Na$_{2}$YBiTe$_{3}$Se (Pm), -2% biaxial strain in the (010) plane
functional: r²SCAN
energy relative to the unstrained cell: 5.254 meV/atom
mean in-plane stress, positive in tension: -1.411 GPa

intermetallic Ca$_{2}$AgCd (P4/mmm), on the lattice of Ca2AgIn
functional: r²SCAN
resistivity times mean free path, ρλ (in the basal plane): 9.988 10⁻¹⁶ Ω m²
resistivity times mean free path, ρλ (along c): 10.54 10⁻¹⁶ Ω m²

intermetallic NbRhCu$_{4}$ (F$\bar{4}$3m)
functional: r²SCAN
lattice constant a: 6.722 Å
density: 9.839 g/cm³
mean distance to the nearest neighbour: 2.508 Å

NaRuF₆ (R-3), (0001) plane strained biaxially by -1%
functional: HSE06
remark: doubtful: it relaxed to a cell whose proportions differ from the given one's by over 8%
calculated band gap: 3.77 eV